Task: estimate the r2SCAN result for RbLi2YCl6 (R-3).
Answer: lowest optical phonon frequency at Γ (imaginary shown as negative) 48.48 cm-1, ⟨ε∞⟩ 2.402, isotropically averaged refractive index n(λ → ∞) 1.550 and birefringence n∥ − n⊥ relative to the optic axis -0.086

Task: estimate the r2SCAN result for Mn3Ru (Pm-3m) (remark: doubtful: a missing or small moment may come from starting with too little spin, or none).
Answer: mean density of states in a window of roughly ±0.2 eV centred on EF 1.452 states/eV per atom

Task: estimate the LDA result for vacancy-ordered double perovskite Rb2WCl6 (Fm-3m).
Answer: mean density of states in a window of roughly ±0.2 eV centred on EF 1.203 states/eV per atom

Task: estimate the PBEsol result for LaLu3Se4F4 (Imm2).
Answer: B0 98 GPa

Experiment gives Ge3N4 (phase not stated) a formation enthalpy of -65.3 kJ/mol (298 K).
Task: estimate the r2SCAN result for Ge3N4 (P31c) (remark: doubtful: two programs disagree under PBEsol).
Answer: enthalpy of formation -0.16 eV atom⁻¹

Task: estimate the PET-MAD-S 1.6 (machine-learned potential) result for Hg3MgSe2Te2 (R3m).
Answer: enthalpy of formation -0.49 eV atom⁻¹

Task: estimate the PET-OMat-S (machine-learned potential) result for TiPtSi (P-62m).
Answer: second-order elastic constant C44 90.83 GPa, νH 0.314, polycrystalline longitudinal elastic wave velocity vl 5.368 km s⁻¹, transverse wave speed cT in a polycrystalline solid 2.795 km s⁻¹ and Debye temperature derived from elastic moduli 377.2 K

Q: What does LDA give for SrBeSbH (P3m1) (-1.5% uniaxial strain along [0001])?
A: The volume is 17.6 Å^3/atom.

Q: What does MS2 give for magnesium indium telluride (MgIn2Te4) (P-42m)?
A: The enthalpy of formation is -0.49 eV atom⁻¹.

Task: estimate the HSEsol+SOC result for LaYGaGe (C2).
Answer: calculated band-gap energy 0.00 eV

Q: What does PBEsol give for Ta2NiAl3 (R-3m)?
A: The room-temperature resistivity is 23.1 uOhm cm.

Task: estimate the PBEsol result for YTiRh2 (P4/mmm).
Answer: orientation-averaged ρλ product 11.10 10⁻¹⁶ Ω m², in-plane ρλ product 12.37 10⁻¹⁶ Ω m², out-of-plane (c-axis) ρλ product 9.210 10⁻¹⁶ Ω m², νH 0.359, polycrystalline longitudinal elastic wave velocity vl 5.048 km s⁻¹ and transverse wave speed cT in a polycrystalline solid 2.367 km s⁻¹

Task: estimate the r²SCAN0+SOC result for Na2AuPO4 (I-42m).
Answer: calculated minimum direct band gap 3.660 eV

Task: estimate the r2SCAN result for Mg2ScTaO6 (R3) (+1.5% biaxial strain in the (0001) plane, other dimensions held).
Answer: calculated minimum direct band gap 5.009 eV

Q: What does LDA (VWN) give for Ta3MoGa2C2 (P3m1)?
A: The mean density of states in a window of roughly ±0.2 eV centred on EF is 0.442 states/eV per atom.

Q: What does N12 give for CaCuAgSi2 (I-4m2)?
A: The volume is 16.8 Å^3/atom.